DFT results

Within optB86b-vdW, trigonal Zr3S3Se2Te (No. 156) is found to have a density of states within about 0.2 eV of the Fermi level of 0.211 states/eV per atom.